Cs$_{2}$SrCdBr$_{6}$ [Fm$\bar{3}$m, cubic] | r²SCAN | electron effective mass m* 0.35 m_e